Simulation summary

* perovskite phase of KTaO<sub>3</sub>, film orientation: (111), biaxial strain: -2%, SG: R-3m, axes: pseudocubic, a ≤ b ≤ c: PBEsol on r2SCAN+rVV10 geometries (remark: not checked against measurements) average potassium Born charge along a 1.15 e, mean K BEC along b 1.15 e, average c-axis Born charge of potassium 1.15 e, average tantalum Born charge along a 8.73 e, mean Ta BEC along b 8.73 e, average c-axis Born charge of tantalum 8.73 e